Task: estimate the r2SCAN result for zircon-type PaGeO4.
Answer: E_form -2.8 eV/atom

Q: What does r2SCAN give for NaVO3 in C2/c?
A: The E_form is -2.4 eV/atom.
Experiment gives NaVO3 (monoclinic, C2/c) a formation enthalpy of -1147 kJ/mol (298 K).

Q: What does r2SCAN give for monoclinic Sr2RuTcO6 in P21/c?
A: The E_form is -2.2 eV/atom.

Q: What does r2SCAN+rVV10 give for tetragonal KMnHCl2 in P4/mmm?
A: The E_form is -1.4 eV/atom.

Task: estimate the r2SCAN result for tetragonal TlReO4 (thallous perrhenate) in P4/nbm.
Answer: E_form -1.6 eV/atom

Q: What does r2SCAN+U give for orthorhombic SrMnTc2O6 in Pmc21?
A: The E_form is -2.1 eV/atom.

Q: What does r2SCAN give for cubic Mn2WN4 in Fd-3m?
A: The E_form is -0.5 eV/atom.

Task: estimate the r2SCAN result for cubic AgSbS2 (silver antimony disulfide) in Fd-3m.
Answer: E_form -0.2 eV/atom
As measured, AgSbS2 (phase not stated) has a formation enthalpy of -103 kJ/mol (298 K, EMF).

Q: What does r2SCAN0 give for monoclinic NaLi(BF4)2 in C2/m?
A: The E_form is -3.3 eV/atom.

Task: estimate the r2SCAN+rVV10 result for ReOF5 in P-1.
Answer: E_form -2.3 eV/atom

Q: What does HSEsol give for trigonal K3P (tripotassium phosphide) in P-3c1?
A: The E_form is -0.3 eV/atom.

Task: estimate the r2SCAN result for tetragonal double perovskite Sr2GaSbO6.
Answer: E_form -2.5 eV/atom

Task: estimate the r2SCAN+rVV10 result for Sr3Ir2O9 in R-3m.
Answer: E_form -1.9 eV/atom

Task: estimate the r2SCAN+rVV10 result for tetragonal NaBiS2 (sodium bismuth disulfide) in I41/amd.
Answer: E_form -0.9 eV/atom

Q: What does r2SCAN give for rhombohedral MnBr3 (manganese(III) bromide) in R-3c?
A: The E_form is -0.9 eV/atom.

Q: What does vdW-DF3-opt2 give for hexagonal ErCl3 (erbium trichloride) in P63/mcm?
A: The E_form is -2.4 eV/atom.
Measurements on ErCl3 (C2/m) find a formation enthalpy of -998.7 kJ/mol, or -2.588 eV/atom (298 K).

Task: estimate the r2SCAN result for cubic La6In2ON in Fm-3m.
Answer: E_form -1.3 eV/atom

Q: What does r2SCAN give for rhombohedral K4P2O7 (tetrapotassium diphosphate) in R3m?
A: The E_form is -2.4 eV/atom.
Experimentally, K4P2O7 (phase not stated) has a formation enthalpy of -3202 kJ/mol.

Task: estimate the PBE result for NiFeScO4 in Imma.
Answer: E_form -1.9 eV/atom

Task: estimate the r2SCAN result for monoclinic LuYTa2O8 in C2.
Answer: E_form -3.5 eV/atom

Q: What does r2SCAN give for cubic LiTiMnH6 in F-43m?
A: The E_form is -0.3 eV/atom.

Q: What does r2SCAN give for trigonal Li2ScNbSn2 in P-3m1?
A: The E_form is -0.4 eV/atom.

Q: What does r2SCAN give for trigonal U3P2S in P-3m1?
A: The E_form is -1.5 eV/atom.

Q: What does r2SCAN give for orthorhombic LiNiSn in Cmcm?
A: The E_form is -0.2 eV/atom.